Computed values

crystal	symmetry	theory	near-Fermi-level density of states (DOS, window half-width ≈ 0.4 eV) [states/eV per atom]
In	R3̄m	LDA	0.429
HfTiSe3	P21/m	r²SCAN	0.565
intermetallic BaNi₂Ga	R3̄m	optB86b-vdW	0.697
titanium niobium carbide Ti₂Nb₂C₃	C2/m	MVS	0.382